Simulation summary

We ran DFT-r2SCAN on Ge13C (space group I-4m2) (+2% biaxial strain in the (001) plane) (remark: without LO-TO splitting) and found that its highest optical phonon frequency at Γ is 441 cm^-1. When MnFe2Si (space group Fm-3m) (+0.8% biaxial strain in the (110) plane) is calculated with PET-OMat-S (machine-learned potential) (remark: without LO-TO splitting), the highest optical phonon frequency at Γ is 343 cm^-1. We ran DFT-r2SCAN on BeAg2I3Br (space group Cm) (remark: without LO-TO splitting) and found that its highest optical phonon frequency at Γ is 469 cm^-1. We ran vdW-DF-cx on Ba2F2PSbZn2 (space group P4mm) (remark: without LO-TO splitting) and found that its highest optical phonon frequency at Γ is 295 cm^-1.